First-principles data

ScGe2SbTe5 [P3m1, #156], (0001) biaxial strain, ε∥ = +1%, ε⊥ = 0
functional: rev-vdW-DF2
elastic strain energy: 1.845 meV atom⁻¹
mean in-plane normal stress in the tension-positive convention: 1.002 GPa

YGe2SbTe5 [P3m1, #156], uniaxial ε_[0001] = +2.4%, ε⊥ = 0
functional: rev-vdW-DF2
elastic strain energy: 3.148 meV atom⁻¹
uniaxial stress σ (positive in tension): 1.333 GPa

ordered AlAs0.5P0.5 [P-4m2, #115], under uniaxial strain of +3% in the [001] direction
functional: DFT (PBE)
elastic strain energy: 4.981 meV atom⁻¹
uniaxial stress σ (positive in tension): 2.476 GPa

TaNbCN [P3m1, #156], (0001) biaxial strain, ε = -2.4%
functional: PET-MAD-S 1.6 (machine-learned potential)
elastic strain energy: 25.11 meV atom⁻¹
mean in-plane normal stress in the tension-positive convention: -16.65 GPa

ordered In0.6Ga0.4P [R3m, #160], under uniaxial strain of +0.75% in the [11-20] direction
functional: DFT (PBEsol)
elastic strain energy: 0.379 meV atom⁻¹
uniaxial stress σ (positive in tension): 0.738 GPa

CoPdGe2 [Pmn21, #31], uniaxial ε_[100] = +3%, ε⊥ = 0
functional: PET-MAD-S 1.6 (machine-learned potential)
elastic strain energy: 7.310 meV atom⁻¹
uniaxial stress σ (positive in tension): 5.069 GPa

SrPbTi2O6 [P4/mmm, #123], (001) biaxial strain, ε = +2.4%
functional: PET-OMAD-S (machine-learned potential)
elastic strain energy: 13.77 meV atom⁻¹
mean in-plane normal stress in the tension-positive convention: 7.411 GPa

WTi2VS8 [Cmm2, #35], (001) biaxial strain, ε = +3.6%
functional: PET-MAD-S 1.6 (machine-learned potential)
elastic strain energy: 26.17 meV atom⁻¹
mean in-plane normal stress in the tension-positive convention: 5.912 GPa

NbSb2 [C2/m], +0.8% biaxial strain in the (010) plane
functional: MACE-MPA-0 (machine-learned potential)
elastic strain energy: 1.631 meV atom⁻¹
mean in-plane normal stress in the tension-positive convention: 1.443 GPa

wurtzite zinc(II) oxide, (0001) biaxial strain, ε = -0.8%
functional: Tersoff (force field)
elastic strain energy: 1.049 meV atom⁻¹
mean in-plane normal stress in the tension-positive convention: -1.796 GPa

tetragonal barium titanium oxide, (001) biaxial strain, ε = -0.5%
functional: PW91
elastic strain energy: 0.532 meV atom⁻¹
mean in-plane normal stress in the tension-positive convention: -1.171 GPa

CdCl2 [R-3m], -1% biaxial strain in the (0001) plane
functional: PBE+D3
elastic strain energy: 1.106 meV atom⁻¹
mean in-plane normal stress in the tension-positive convention: -0.705 GPa

Ba2ZrSnO6 [Fm-3m, #225], (001) biaxial strain, ε∥ = +2%, ε⊥ = 0
functional: DFT (PBE)
remark: doubtful
elastic strain energy: 11.42 meV atom⁻¹

ordered K0.5Rb0.5YCdAs2 [Cm, #8], (001) biaxial strain, ε = -1.5%
functional: PET-OMAD-S+D3(BJ) (machine-learned potential)
elastic strain energy: 3.003 meV atom⁻¹
mean in-plane normal stress in the tension-positive convention: -1.335 GPa

ordered Hg0.25Zn0.75S0.75Te0.25 [Cm, #8], under uniaxial strain of -0.75% in the [001] direction
functional: DFT (PBEsol)
elastic strain energy: 0.223 meV atom⁻¹
uniaxial stress σ (positive in tension): -0.417 GPa

ordered In0.5Ga0.5AlO3 [Cm, #8], under uniaxial strain of +1% in the [100] direction
functional: DFT (PBE)
elastic strain energy: 0.325 meV atom⁻¹
uniaxial stress σ (positive in tension): 1.072 GPa

Li2AgSb [Cmcm, #63], (001) biaxial strain, ε = +0.8%
functional: DFT (PBE)
elastic strain energy: 0.398 meV atom⁻¹
mean in-plane normal stress in the tension-positive convention: 0.464 GPa

W3S5Se, freestanding sheet, uniaxial Δa/a0 = +0.75%, with a the shortest lattice vector
functional: DFT (r2SCAN)
elastic strain energy: 0.691 meV atom⁻¹
σ2D (uniaxial, tensile positive): 1.046 N/m

La4Y2O9 [C2/m, #12], (001) biaxial strain, ε = -0.75%
functional: PET-OMat-S (machine-learned potential)
elastic strain energy: 1.312 meV atom⁻¹
mean in-plane normal stress in the tension-positive convention: -1.778 GPa

HfTiO4 [I-4m2], -0.8% biaxial strain in the (001) plane
functional: revPBE
elastic strain energy: 1.469 meV atom⁻¹
mean in-plane normal stress in the tension-positive convention: -2.060 GPa

Cd3Se2Te [P3m1, #156], sheared by +2.4% between the [1-100] and [11-20] axes
functional: DFT (PBE)
elastic strain energy: 0.913 meV atom⁻¹
shearing stress: 0.377 GPa

ordered Ga0.75Al0.25N [P-43m, #215], (110) biaxial strain, ε = +3%
functional: DFT-LDA
elastic strain energy: 25.66 meV atom⁻¹
mean in-plane normal stress in the tension-positive convention: 12.31 GPa

Au3Cu3Sn2 [Amm2, #38], under uniaxial strain of +1.5% in the [100] direction
functional: DFT (PBEsol)
remark: doubtful
elastic strain energy: 0.696 meV atom⁻¹

W2Se3Te, sheet, +2.25% uniaxial strain in its plane, at right angles to a shortest lattice vector, other dimensions held
functional: Stillinger-Weber (force field)
elastic strain energy: 5.869 meV atom⁻¹
σ2D (uniaxial, tensile positive): 2.543 N/m